Computed values

Ga2 In1 Ni3 (P6/mmm, hexagonal), (10-11) surface plane, spin polarisation off / r²SCAN / surface energy 1.65 J/m²
LaPd6Te2 (I4mm) / r²SCAN / bulk modulus 92 GPa
Cd4 S3 Se1 (P-43m, cubic) / r²SCAN / volume 26.2 Å³ per atom
xenotime-type scandium orthoarsenate / HSE / electronic permittivity 3.57 / lowest optical vibration at Γ 109 cm⁻¹ / highest vibration at Γ, with the longitudinal shift 971 cm⁻¹
K1 Nb2 O6 Sr1 (P4/mmm, tetragonal) / r²SCAN / shear modulus 111 GPa / Young's modulus 279 GPa
Ca1 Ho2 Se2 Te2 (P2/m, monoclinic) / r²SCAN+rVV10 / formation energy -1.96 eV per atom
La4 O22 Si4 Ti5 (C2/m, monoclinic) / r²SCAN / bulk modulus 161 GPa
Cu5 Pt5 Sr2 (Pmmm, orthorhombic), (001) surface plane / PET-MAD / adsorption energy of whole CO2 by a learned potential, which relaxed the structures -1.40 eV
In3 Pd2 Y3 (P-62m, hexagonal), (20-21) surface plane / r²SCAN / surface energy 1.11 J/m²
Be1 O3 Zn2 (Imm2, orthorhombic) / HSE / theoretical band gap 3.57 eV
Cu7 Li3 P4 (R3m, rhombohedral) / r²SCAN / density 5.46 g/cm³ / energy above competing phases 40 meV/atom / cohesive energy 3.57 eV/atom / states at Fermi level 0.34 per eV per atom
Sc7In8TiSe16 (C2/m) / HSEsol / theoretical band gap 0.29 eV
Ag1 Be2 Pd3 (P4/mmm, tetragonal) / r²SCAN / shear modulus 66 GPa / Young's modulus 175 GPa
Al1 Pd2 (Cmmm, orthorhombic), hydrogen interstitial defect (H(i)) / r²SCAN / binding energy of one added H atom -0.07 eV / volume that one added H atom takes up 2.8 Å³ / change of the cell's net moment with one H atom added 0.00 μB
Ba1 In9 Li3 (C2/m, monoclinic) / r²SCAN / shear modulus 17 GPa / Young's modulus 45 GPa
Pb5Zr4TiO15 (Cm) / HSE06 with spin-orbit coupling / theoretical band gap 3.75 eV
Rh31 Sb1 (Pm-3m, cubic) / r²SCAN / density 12.36 g/cm³ / energy above competing phases 19 meV/atom / cohesive energy 5.34 eV/atom / states at Fermi level 1.29 per eV per atom
Al1 Gd3 O1 (Pm-3m, cubic), (111) surface plane / r²SCAN+rVV10 / work function 3.64 eV
I4 Li1 Mn1 (P2/m, monoclinic) / r²SCAN+rVV10 / largest atomic moment 4.09 μB / magnetisation 0.24 T / size of the spin polarisation at Fermi level 99 % / lead of parallel spins over the best other order 22 meV per magnetic atom
bilayer calcium ruthenate (Cmc21, orthorhombic) / r²SCAN / volume 12.1 Å³ per atom
Al1 C1 N1 Si1 (Pmc21, orthorhombic) / r²SCAN+rVV10 / density 3.25 g/cm³ / energy above competing phases 122 meV/atom / cohesive energy 6.15 eV/atom
Cd8 Se1 Te7 (F-43m, cubic), beryllium interstitial defect (Be(i)) / the study of a defect (r²SCAN+rVV10, against HSE06's band edges) / defect's formation energy in mid-gap, under the growth that favours it 1.76 eV / interstitial's formation energy in mid-gap, from its element 1.33 eV
Ba3 In1 O1 (Pm-3m, cubic), (210) surface plane / r²SCAN / surface energy 0.51 J/m²
Ca2 Cr1 O6 W1 (P21/c, monoclinic) / r²SCAN+U / volume 11.4 Å³ per atom